Simulation summary

formula; space group; system; method; remark; apparent carrier density 1/(e·abs(⟨R_H⟩)) at 295 K [×10²² cm⁻³]; Hall mobility per nm of mean free path at 295 K [cm2/V·s]
LiMo6S8; R-3; r2SCAN structure; r2SCAN + SOC + Boltzmann transport with a constant mean free path; the same calculation in r2SCAN missed its lab check; 9.54; 0.186
LaPdCd2; Cmcm; r2SCAN structure, axes a < c < b; LAK + Boltzmann transport with a constant mean free path; "the same calculation in r2SCAN missed its lab check; so anisotropic that a polycrystal's value can lie far from the mean"; 1.86; 1.48